At the r2SCAN level, Ba₂CN₂BrCl in No. 8 shows a highest zone-centre vibration of the computed cell of 2007 cm⁻¹ and an energy of mixing from Ba2CN2Br2 and Ba2CN2Cl2 in the C2/m structure of 5.633 meV/atom. At the WC level, Cs2CdCl2Br2 in I4/mmm shows a lowest optical phonon at the zone centre (negative if imaginary) of 38.55 cm⁻¹. At the PET-OMAD-S (machine-learned potential) level, ordered RuAl₀.₂₅Ga₀.₇₅ in No. 229 shows a transverse speed of sound in a polycrystal of 3.039 km/s and an elastic Debye temperature of 427.0 K. At the EAM (force field) level, Ti₂WCu in No. 225 shows a longitudinal speed of sound in a polycrystal of 4.972 km/s, a transverse speed of sound in a polycrystal of 2.401 km/s and an elastic Debye temperature of 318.7 K.